Computed values

formula, symmetry, functional, calculated minimum vertical gap between the valence and conduction bands [eV], calculated band gap in the presence of spin-orbit coupling [eV]
monoclinic Na3LiBi2O6, "C2/m, no. 12", r2SCAN meta-GGA, 0.23, 0.20